DFT results

Task: estimate the PET-OMAD-S+D3(BJ) (machine-learned potential) result for ordered Ta0.25Nb0.75P2 in P1 (+1.2% biaxial strain in the (001) plane).
Answer: atomic volume 15.3 Å³ per atom

Task: estimate the GGA-PBEsol result for MnFe3Pb4 in R3.
Answer: atomic volume 18.8 Å³ per atom

Task: estimate the r²SCAN result for Ca3Mg in Cmcm (-0.75% uniaxial strain along [001]).
Answer: atomic volume 38.2 Å³ per atom

Task: estimate the GGA-PBEsol result for Co3CuInSb in P3m1.
Answer: average DOS within approximately ±0.2 eV of the Fermi level 0.769 states/eV per atom, spin polarization P close to the Fermi level 13.82 % and maximum local spin moment 0.454 μB